Calculated properties

a mean-field microkinetic model on rev-vdW-DF2 (worse than guessing on published processes) run on Ru-on-Ru(0001) thermal ALD with the Ru(dmpd)2 half-cycle followed by the HCHO half-cycle, doses: 10 Pa for 2 s then 100 Pa for 10 s, with 5 s purges, dmpd: 2,4-dimethylpentadienyl (remark: this model missed its lab check; the model has no sink for the precursor's carbon, so any that stays limits growth; no growth of Ru, with solid C favoured; that may be false, as this functional puts deposition too far uphill) finished: net growth per cycle of ruthenium at a deposition temperature of 200 °C = 0.010 atoms/nm², net growth per cycle of ruthenium at a deposition temperature of 300 °C = 0.13 atoms/nm²